Na₄SrBi₂ in No. 166 | HSE06+D3 | volume 28.7 Å³/atom
Ba₆Be₄Zr₂SiO₁₆ in No. 203 | a learned potential, on a structure that the potential relaxed and DFT didn't | MLIP-relaxed volume (no DFT relaxation) 15.57 Å³/atom | energy of formation ΔEf from a machine-learned interatomic potential at the geometry optimized with that potential rather than DFT -3.246 eV atom⁻¹ | ΔE_MLIP vs. competing phases (MLIP-relaxed, not DFT-relaxed) 124 meV atom⁻¹
Cu₂Zn₂SiS₂Cl₂ in No. 119, (110) surface plane | DFT-r2SCAN | surface energy γ 0.27 J m⁻²
NaCuO₂ in No. 59 | r2SCAN+U | formation energy -1.14 eV atom⁻¹